With PBE0-D3(BJ)//ωB97X-D3(BJ), we obtain for the CHBrI + H⁺ + 2e⁻ channel in the electron ionization of gas-phase CH2BrI a thermochemical threshold energy at 0 K of 17.58 eV.
With r²SCAN-D4//ωB97X-D3(BJ), we obtain for the gas-phase dissociative ionization e⁻ + Htfac → CF3C(OH)CHCO + CH3⁺ + 2 e⁻ (parent molecule: trifluoroacetylacetone (enol)) a thermochemical threshold energy at 0 K of 13.77 eV.
Calculations on the dissociative attachment process e + AuI2 → I⁻ + AuI in the gas phase with r²SCAN-D4//ωB97X-D3(BJ) (remark: not checked against measurements; includes a large, rough spin-orbit shift) yield a thermochemical threshold energy at 0 K of -0.68 eV.
With PBE0-D3(BJ)//ωB97X-D3(BJ), we obtain for the gas-phase ion-pair formation e⁻ + RhCl(OH) → RhCl⁺ + OH⁻ + e⁻ (remark: not checked against measurements) a thermochemical threshold energy at 0 K of 10.31 eV.
With ωB97M-V//ωB97X-D3(BJ), we obtain for the dissociative attachment process e + CoF(CO) → F⁻ + Co(CO) in the gas phase (remark: not checked against measurements; spin-contaminated) a thermochemical threshold energy at 0 K of 2.19 eV.
With ωB97M-V//ωB97X-D3(BJ), we obtain for the gas-phase dissociative ionization e⁻ + GaMe(AsH3) → Ga(AsH3)⁺ + CH3 + 2 e⁻ (remark: not checked against measurements) a thermochemical threshold energy at 0 K of 8.00 eV.
Calculations on the gas-phase ion-pair formation e⁻ + iPrNH2 → iPr⁺ + NH2⁻ + e⁻ (parent molecule: isopropylamine) with ωB97M-V//ωB97X-D3(BJ) (remark: not checked against measurements) yield a thermochemical threshold energy at 0 K of 10.17 eV.
With B2GP-PLYP-D3(BJ)//ωB97X-D3(BJ), we obtain for the gas-phase dissociative ionization e⁻ + Ru(chd)(CO) → Ru(chd) + CO⁺ + 2 e⁻ (chd: 1,3-cyclohexadiene) (remark: not checked against measurements) a thermochemical threshold energy at 0 K of 16.54 eV.
With B2GP-PLYP-D3(BJ)//ωB97X-D3(BJ), we obtain for SnCl2⁺ formation from gas-phase SnHCl2 (e⁻ + SnHCl2 → SnCl2⁺ + H + 2e⁻) (remark: not checked against measurements) a thermochemical threshold energy at 0 K of 10.86 eV.
With PBE0-D3(BJ)//ωB97X-D3(BJ), we obtain for the gas-phase dissociative electron attachment e⁻ + Si2H5Cl → SiH2ClSiH2⁻ + H (parent molecule: chlorodisilane) (remark: not checked against measurements) a thermochemical threshold energy at 0 K of 1.45 eV.
With r²SCAN-D4//ωB97X-D3(BJ), we obtain for the SiFClBr + H⁺ + 2e⁻ channel in the electron ionization of gas-phase SiHFClBr (remark: not checked against measurements) a thermochemical threshold energy at 0 K of 17.34 eV.
Calculations on Cl atom loss on electron ionization of gaseous Zr(SiCl3)Cl3 leaving a rearranged Zr(SiCl3)Cl2⁺ cation and 2 free electrons with PBE0-D3(BJ)//ωB97X-D3(BJ) (remark: not checked against measurements) yield a thermochemical threshold energy at 0 K of 11.45 eV.
Calculations on the gas-phase dissociative electron attachment e⁻ + Mo(O)EtCl → Mo(O)Et + Cl⁻ with B2GP-PLYP-D3(BJ)//ωB97X-D3(BJ) (remark: not checked against measurements; a ground state's spin is unsure) yield a thermochemical threshold energy at 0 K of 1.27 eV.
Calculations on the LaH(OH) + H⁺ + 2e⁻ channel in the electron ionization of gas-phase LaH2(OH) with ωB97M-V//ωB97X-D3(BJ) (remark: not checked against measurements) yield a thermochemical threshold energy at 0 K of 16.41 eV.
Calculations on the gas-phase dissociative ionization e⁻ + Ga(SiH3) → Ga + SiH3⁺ + 2 e⁻ with PBE0-D3(BJ)//ωB97X-D3(BJ) (remark: not checked against measurements) yield a thermochemical threshold energy at 0 K of 10.46 eV.
Calculations on the MoClBr + Br⁺ + 2e⁻ channel in the electron ionization of gas-phase MoClBr2 with CCSD(T)//ωB97X-D3(BJ) (remark: not checked against measurements) yield a thermochemical threshold energy at 0 K of 14.97 eV.
Calculations on dissociative electron attachment to gas-phase Ta(NH2)2 producing Ta(NH2)⁻ and NH2 with ωB97M-V//ωB97X-D3(BJ) (remark: not checked against measurements) yield a thermochemical threshold energy at 0 K of 4.22 eV.
With PBE0-D3(BJ)//ωB97X-D3(BJ), we obtain for the gas-phase ion-pair formation e⁻ + ZnMe(Me-amd) → Zn(Me-amd)⁺ + CH3⁻ + e⁻ (Me-amd: N,N'-dimethylacetamidinato) (remark: not checked against measurements) a thermochemical threshold energy at 0 K of 9.69 eV.
Calculations on the gas-phase ion-pair formation e⁻ + CH2=CMeCOOMe → CH3C(CH2)CO2⁻ + CH3⁺ + e⁻ (parent molecule: methyl methacrylate) with B2GP-PLYP-D3(BJ)//ωB97X-D3(BJ) (remark: not checked against measurements) yield a thermochemical threshold energy at 0 K of 10.04 eV.
Calculations on the gas-phase dissociative electron attachment e⁻ + Si2H5Cl → SiH2Cl⁻ + SiH3 (parent molecule: chlorodisilane) with CCSD(T)//ωB97X-D3(BJ) (remark: not checked against measurements) yield a thermochemical threshold energy at 0 K of 1.40 eV.
Calculations on the gas-phase dissociative ionization e⁻ + SO2Br2 → SO2Br⁺ (rearranged) + Br + 2 e⁻ with ωB97M-V//ωB97X-D3(BJ) (remark: not checked against measurements) yield a thermochemical threshold energy at 0 K of 11.36 eV.
With CCSD(T)//ωB97X-D3(BJ), we obtain for the gas-phase dissociative ionization e⁻ + SiH2(NCO) → SiH2⁺ + NCO + 2 e⁻ (remark: not checked against measurements) a thermochemical threshold energy at 0 K of 13.07 eV.
Calculations on the dissociative attachment process e + OsOF3 → O⁻ + OsF3 in the gas phase with B2GP-PLYP-D3(BJ)//ωB97X-D3(BJ) (remark: not checked against measurements) yield a thermochemical threshold energy at 0 K of 4.21 eV.
Calculations on the gas-phase dissociative ionization e⁻ + InMe(OMe) → InMe + OCH3⁺ (rearranged) + 2 e⁻ with ωB97M-V//ωB97X-D3(BJ) (remark: not checked against measurements) yield a thermochemical threshold energy at 0 K of 8.97 eV.
Calculations on the dissociative attachment process e + C2F → F⁻ + C2 in the gas phase (parent molecule: fluoroethynyl radical) with PBE0-D3(BJ)//ωB97X-D3(BJ) (remark: not checked against measurements) yield a thermochemical threshold energy at 0 K of 1.78 eV.
Calculations on the gas-phase dissociative electron attachment e⁻ + AsF2Cl → AsFCl⁻ + F with PBE0-D3(BJ)//ωB97X-D3(BJ) (remark: not checked against measurements) yield a thermochemical threshold energy at 0 K of 3.22 eV.
With ωB97M-V//ωB97X-D3(BJ), we obtain for the gas-phase dissociative electron attachment e⁻ + GaCl(OiPr) → GaCl⁻ + OiPr (remark: not checked against measurements) a thermochemical threshold energy at 0 K of 1.29 eV.
Calculations on the gas-phase ion-pair formation e⁻ + Zr(NH2)(NMe2)2 → Zr(NH2)(NMe2)⁺ + NMe2⁻ + e⁻ with r²SCAN-D4//ωB97X-D3(BJ) (remark: not checked against measurements) yield a thermochemical threshold energy at 0 K of 9.03 eV.
Calculations on the gas-phase ion-pair formation e⁻ + AlMe3(AsH3) → AlMe2(AsH3)⁺ + CH3⁻ + e⁻ with ωB97M-V//ωB97X-D3(BJ) (remark: not checked against measurements) yield a thermochemical threshold energy at 0 K of 8.77 eV.
Calculations on the gas-phase dissociative electron attachment e⁻ + Si(SiH3)Cl3 → SiCl3⁻ + SiH3 with B2GP-PLYP-D3(BJ)//ωB97X-D3(BJ) (remark: not checked against measurements) yield a thermochemical threshold energy at 0 K of 0.44 eV.
Calculations on gas-phase BH⁺ production via e⁻ + BH(CO) → BH⁺ + CO + 2e⁻ with ωB97M-V//ωB97X-D3(BJ) (remark: not checked against measurements) yield a thermochemical threshold energy at 0 K of 11.66 eV.
With r²SCAN-D4//ωB97X-D3(BJ), we obtain for the gas-phase dissociative ionization e⁻ + FeCl → Fe⁺ + Cl + 2 e⁻ (remark: not checked against measurements; a ground state's spin is unsure) a thermochemical threshold energy at 0 K of 11.63 eV.